Simulation summary

[PET-OMAD-S+D3(BJ) (machine-learned potential)] CuInSiS4 in I-4: lowest optical phonon frequency at Γ (imaginary shown as negative) = 84.76 cm^-1, average lattice thermal conductivity at 300 K = 6.302 W/mK, 300 K lattice thermal conductivity (LTC) transverse to the c axis = 5.519 W/mK, c-axis lattice thermal conductivity at 300 K = 7.869 W/mK, directionally averaged lattice thermal conductivity at 300 K without isotope scattering = 6.335 W/mK
[r²SCAN] intermetallic TiV2Ga3 in Cmmm, +1.2% uniaxial strain along [010] (remark: without LO-TO splitting): highest-frequency Γ mode without LO–TO splitting = 318 cm^-1
[GGA-PBEsol] CuYGeS4 in I-4 (remark: without LO-TO splitting): highest-frequency Γ mode without LO–TO splitting = 393 cm^-1
[r²SCAN] Fr2AsOCl4F in I4mm (remark: doubtful: two programs disagree under PBEsol): length of lattice vector a = 7.022 Å, average distance between each F atom and its closest neighbour = 1.811 Å
[B3PW91] sinoite (Si2N2O), -4.5% biaxial strain in the (010) plane, other dimensions held: calculated band gap = 7.8 eV
[HSE] Ba2Se2S in P-1: calculated band gap = 2.3 eV
[HSE] rubidium bismuth selenide (Rb3BiSe4) in I-43m: crystal density = 4.297 g/cm³, mean nearest-neighbour (NN) spacing = 2.915 Å, length of lattice vector a = 8.452 Å, average distance from the Bi site to its 4 nearest neighbors = 2.591 Å
[GGA-PBEsol] BaCo2GeP in I4mm: lowest optical phonon frequency at Γ (imaginary shown as negative) = 99.85 cm^-1, basal-plane resistivity due to electron-phonon scattering at 300 K = 22.08 μΩ-cm, 300 K lattice-scattering resistivity along c = 37.86 μΩ-cm, e-ph coupling constant = 0.293, electronic mean free path at T = 300 K = 7.322 nm
[r²SCAN] SrAg6F8 in R-3, -3% uniaxial strain along [1-100]: lowest optical phonon frequency at Γ (imaginary shown as negative) = 28.74 cm^-1
[r²SCANh] double perovskite LiLa2NbO6, +4.5% shear strain between [001] and [010]: calculated band gap = 4.9 eV
[GGA-PBEsol] strontium bismuth oxide (Sr3Bi2O8) in R-3m: lowest optical phonon frequency at Γ (imaginary shown as negative) = -125.3 cm^-1
[GGA-PBEsol] Pd2AuSn in Fm-3m: lowest optical phonon frequency at Γ (imaginary shown as negative) = 118.7 cm^-1
[rVV10] 1T-HfTe2 in P-3m1, at 1 GPa (remark: without LO-TO splitting): highest-frequency Γ mode without LO–TO splitting = 173 cm^-1
[HSE] ordered Mg0.25Cd0.75Te in I-42m: calculated band gap = 1.9 eV
[optB88-vdW] ordered Ba0.5Sr0.5CaSi in Pmn2_1 (remark: doubtful: it includes the strain energy of another functional's geometry): formation energy per atom = -0.5 eV per atom
[HISS] calcium magnesium vanadium oxide (Ca2MgVO4) in Cmmm (remark: not the ground state): mean atomic volume = 12 Å3/atom
[r²SCAN] AlB2-type ZrB2 in P6/mmm: crystal density = 6.073 g/cm³, mean nearest-neighbour (NN) spacing = 2.069 Å, length of lattice vector a = 3.167 Å, c = 3.552 Å, mean bond length at the Zr site for 12-fold coordination = 2.549 Å; vs measured: density 6.09 g/cm³ (hexagonal, from X-rays), a = 3.169, c = 3.532 Å (C32)
[HSE] Pb2Sn3HgSe6 in Cm, on the lattice of Pb2Sn3HgS6: calculated band gap = 0.2 eV
[PET-OMat-S (machine-learned potential)] TiWCN in I4_1md: mean atomic volume = 10 Å3/atom
[HSE] lanthanum zinc nickel antimonide (La2ZnNiSb2) in P-6m2: N(E) within ~0.2 eV of E_F = 0.475 states/eV per atom
[GGA-PBEsol] Ba2CaZn3O3S3 in R3: mean atomic volume = 19 Å3/atom
[r²SCAN] intermetallic Cr2Ir in Cmcm, +1.12% shear strain between [100] and [010]: N(E) within ~0.2 eV of E_F = 1.030 states/eV per atom, energy difference ΔE with respect to the unstrained lattice = 0.690 meV per atom, shear stress τ = 1.592 GPa
[SevenNet-l3i5 (machine-learned potential)] calcium nickel arsenide (Ca2Ni3As) in R-3m, on the lattice of Ca2Rh3As: lowest optical phonon frequency at Γ (imaginary shown as negative) = -46.23 cm^-1
[GGA-PBEsol] intermetallic La2Ag3In in Cm: mean atomic volume = 24 Å3/atom
[HSE] ordered Cs0.5K0.5LiS in P4mm: calculated direct gap E_g,dir = 3.618 eV, hole effective mass m_h* harmonically averaged over directions = 1.075 mₑ
[HSE] KS8 in I4/mmm: N(E) within ~0.2 eV of E_F = 0.503 states/eV per atom
[r²SCAN] AgSnGaF6 in P312, at 5 GPa: mean atomic volume = 14 Å3/atom
[GGA-PBEsol] intermetallic TiHfAu in P-3m1: lowest optical phonon frequency at Γ (imaginary shown as negative) = 59.36 cm^-1
[r²SCAN] titanium nickel silicide (TiNiSi2) in Pmn2_1: N(E) within ~0.2 eV of E_F = 0.338 states/eV per atom
[RPA@r²SCAN] B3As2Sb in P3m1: formation energy per atom = 0.0 eV per atom
[MACE-MPA-0 (machine-learned potential)] intermetallic Sc2ZrZn in P4mm: formation energy per atom = -0.1 eV per atom
[r²SCAN+D3(BJ)-ATM] FrCsAgGaF6 in F-43m: highest phonon frequency at q = 0 for the cell used in the calculation = 511.1 cm^-1, enthalpy of mixing ΔH_mix from the Fm-3m end members Fr2AgGaF6 and Cs2AgGaF6 = 0.658 meV per atom